Computed values

compound, system, functional, oxygen-hydrogen distance in the activated complex (bond being broken) [Å], "imaginary frequency of the transition state (magnitude, rigid slab) [cm^-1]", total net Bader charge of the adsorbed species in the TS geometry [e], ΔE_ZPE‡ for the forward reaction [eV]
step CH3OH* → CH3O* + H* on DMPD-precovered Ru(0001) (1.3 DMPD/nm²), "1.59 nm² cell, dmpd: 2,4-dimethylpentadienyl", rev-vdW-DF2, 1.41, 1020, -0.39, -0.22